BiCdCs (P4/nmm), +3.6% shear strain between [100] and [001]; r2SCAN (remark: without LO-TO splitting); highest zone-center phonon frequency 121 cm-1
GaCsAsH (P3m1); r²SCAN+D3(BJ); calculated smallest direct gap 1.373 eV